monoclinic FrInTl2 (No. 11) by r²SCAN => average Bader charge of Fr 0.65 e, average Bader charge of Tl -0.28 e, average Bader charge of In -0.08 e